compound	symmetry	method	enthalpy of mixing ΔH_mix from the F-43m end members GaP and GaSb [meV atom⁻¹]
Ga2PSb	P-4m2, #115	MACE-MPA-0 (machine-learned potential)	51.20
Ga4SbP3	P-43m	MACE-MPA-0 (machine-learned potential)	53.11